Calculated properties

crystal	case	method	Si(central)–P(leaving) bond length [Å]	abs(ν_imag) [cm⁻¹]	length of the partially formed Si-O bond [Å]	entering group–reaction centre–leaving group angle [deg]
second transition state in the aqueous oxidation of the Si-P bond of Si(OH)3-PH2 (a cluster model of phosphorus-doped silicon) by peracetic acid	3 further explicit waters, etchant at 1 mol/L, multistep oxidation; at this point: Si-O forms	B3LYP-D4/C-PCM	2.288	108	2.383	76